Simulation summary

1. AlN(0001) with 3/4 ML of F (1 ML = one per top-layer Al atom), surface Al atom (bonded to H and 3 N; 1.9 Å below the adsorbate-free surface's top heavy atom) beside intact adsorbed SiH4, at a coverage of 1.00/nm²: PBEsol ΔSCF on r²SCAN+rVV10 geometries (remark: its lab check passed, but had no case like this; the slab has an unscreened polarization field; the slab's own field lowers the top's lines by roughly 0.55 eV against the substrate's; a bond of the surface opens) XPS chemical shift of Al 2p3/2 from the substrate component 0.24 eV